Calculated properties

With DFT (r2SCAN), we obtain for the Oᵢ–Sn_Si pair in alpha-quartz SiO₂ (lowest-energy structure taken separately for each charge) (remark: not checked against measurements) an ε(+/0) − Ev of 0.85 eV, a ∂(ε(+1/0) − E_VBM)/∂P of 8 meV/GPa and a pressure coefficient of EC − ε(+1/0) of 85 meV/GPa.
Calculations on the Si_C–Si_C pair in 4H-SiC (lowest-energy structure taken separately for each charge) with hybrid DFT (HSE06) (remark: not checked against measurements) yield an ε(2+/+) − Ev of 0.86 eV, a ∂(ε(+2/+1) − E_VBM)/∂P of 14 meV/GPa and a pressure coefficient of EC − ε(+2/+1) of -11 meV/GPa.
Calculations on an extra Rh atom in amorphous GeSe2 (mean over cells' lowest sites) with PBEsol on r2SCAN geometries (remark: not checked against measurements; a learned potential made the glass; the guest binds to a flaw of the glass in some cells; charge or spin leaves the guest in some cells; a charge between them is left out, as it didn't stay on the guest; inside a band) yield an ε(3+/+) − Ev of -0.79 eV.
With DD-RSH-CAM + a hydrogenic model with r2SCAN's band mass, we obtain for Be_Ga in cubic ordered Ga₀.₈₇₅Al₀.₁₂₅As [F4̄3m] (ordered alloy, Wyckoff position 4a, coordinated by 4 As at an average distance of 2.46 Å) (remark: spin-orbit coupling matters here, and is left out; this method missed its lab check) an ε(0/-) − Ev of 0.04 eV and an Ec − ε(0/-) of 1.67 eV.
Calculations on the Vac_O–S_O pair in monoclinic HfO₂ [P2₁/c] (O sites with 3 Hf ligands, mean bond length 2.08 Å, and 3 Hf ligands, mean bond length 2.08 Å, net spin moment 1 μB when the charge is +1 and 0 μB when it is 0, metastable geometry at charge 0) with hybrid DFT (HSE06) yield an ε(+/0) − Ev of 4.47 eV and an Ec − ε(+/0) of 1.25 eV.
With hybrid DFT (HSE06), we obtain for Cu_Ge in rutile GeO₂ [P4₂/mnm] (M_tot = 3 μ_B at q = 0, M_tot = 2 μ_B at q = -1) an ε(0/-) − Ev of 0.35 eV and an Ec − ε(0/-) of 3.42 eV.
Calculations on Nb_Ba in rhombohedral BaTiO₃ with r2SCAN with HSE06 band edges (remark: less sure for a partly filled d or f shell; the host's gap is unsure) yield an ε(3+/2+) − Ev of 2.47 eV and an Ec − ε(3+/2+) of 1.49 eV.
Calculations on the Hᵢ–Pd_Si pair in diamond cubic Si (lowest-energy structure taken separately for each charge) with DFT (r2SCAN) (remark: the spin is unsure) yield an ε(0/-) − Ev of 0.63 eV, a ∂(ε(0/-1) − E_VBM)/∂P of -5 meV/GPa and a pressure coefficient of EC − ε(0/-1) of -13 meV/GPa.
With r2SCAN with HSE06 band edges, we obtain for Co on Li's site in ferroelectric LiTaO3 [R3c] (remark: less sure for a partly filled d or f shell; the carriers may be the host's own; a charge may not be stable; the host's gap is unsure; this method missed its lab check) an ε(4+/3+) − Ev of 0.81 eV and an Ec − ε(4+/3+) of 4.63 eV.
With DD-r2SCAN, we obtain for the C_Si–C_Si pair in β-Si₃N₄ (total spin moment of 0 μB in the 0 charge state and 1 μB in the -1 charge state, with a metastable structure in the -1 charge state) (remark: one charge is never the lowest (negative U); the pair isn't bound at some charges) an ε(0/-) − Ev of 4.23 eV and an Ec − ε(0/-) of 2.72 eV.
Calculations on the Nb_Zr–C_O pair in monoclinic ZrO₂ (lowest-energy structure taken separately for each charge) with DD-r2SCAN (remark: its two charges lie on unlike sites or axes; not checked against measurements) yield an ε(3+/-) − Ev of 3.08 eV, a ∂(ε(+3/-1) − E_VBM)/∂P of 5 meV/GPa and a pressure coefficient of EC − ε(+3/-1) of -3 meV/GPa.
Calculations on the P_N–Fe_Ga pair in wurtzite GaN (lowest-energy structure taken separately for each charge) with DD-r2SCAN (remark: not checked against measurements) yield an ε(0/-) − Ev of 2.96 eV, a ∂(ε(0/-1) − E_VBM)/∂P of 8 meV/GPa and a pressure coefficient of EC − ε(0/-1) of 30 meV/GPa.
With hybrid DFT (HSE06), we obtain for Cd_Sn in rutile SnO₂ (M_tot = 1 μ_B at q = -1, M_tot = 0 μ_B at q = -2) an ε(-/2-) − Ev of 1.29 eV and an Ec − ε(-/2-) of 1.57 eV.
With DFT (r2SCAN), we obtain for Ge_Hf in ordered Hf₀.₅Zr₀.₅O₂ [Pc] (M_tot = 1 μ_B at q = -1, M_tot = 0 μ_B at q = -2) (remark: one charge is never the lowest (negative U); this method missed its lab check) an ε(-/2-) − Ev of 2.91 eV and an Ec − ε(-/2-) of 1.56 eV.